Simulation summary

compound; case; functional; remark; mean NN distance dNN of Se [Å]; Se off-center displacement [Å]; average distance from the original host atom to its nearest neighbors before substitution [Å]; direction-averaged linear strain of the lattice at zero stress [%]; linear lattice strain per unit dopant concentration [Å³]; calculated band gap change due to dopant-induced lattice strain alone [eV]
SiGe (F-43m) with Se on 6.25% of the Si sites (1.5×10²¹ cm⁻³); ordered alloy, periodic array of neutral dopants, at the undoped r2SCAN lattice, site symmetry -43m; r2SCAN; not checked against measurements; 2.603; 0.00; 2.402; 0.405; 2.77; 0.019
3C-SiC (F-43m) with Se on 3.12% of the Si sites (1.5×10²¹ cm⁻³); periodic array of neutral dopants, at the undoped r2SCAN lattice, site symmetry -43m; r2SCAN; "not checked against measurements; another form is close in energy, and other methods may prefer it"; 1.963; 0.00; 1.887; 0.156; 1.03; 0.003